Computed values

According to r²SCAN+rVV10, the (010) surface plane of CuSi2P3 [Cc] has a surface energy of 1.09 J/m².
According to r²SCAN, BaSr2RhO5 [Immm] has a largest atomic moment of 0.42 μB, a magnetisation of 0.00 T and a lead of parallel spins over the best other order of -2 meV per magnetic atom.
According to r²SCAN, SmCoSi2 [Cmcm] has a volume of 16.7 Å³ per atom.
At the r²SCANh level, stannite copper cadmium tin sulfide shows a volume of 21.2 Å³ per atom.
At the LDA level, Zr8C4O3 [R-3m] shows a net magnetic moment of 0.00 μB per atom.
At the GGA-PBEsol level, ZnHf4N3 [P6_3/mmc] shows a volume of 13.3 Å³ per atom.
According to r²SCAN+rVV10, ScZr2Bi [I-4] has a mean surface energy of the equilibrium shape of 1.346 J/m², a share of the equilibrium shape on its main form of face of 36 %, a flatness of the equilibrium shape of 1, an elongation of the equilibrium shape of 1.06, a sphericity of the equilibrium shape of 0.95 and a formation energy of a 5 nm particle of -0.148 eV per atom.
According to r²SCAN+rVV10, the (01-15) surface plane of α-germanium telluride has a surface energy of 0.38 J/m².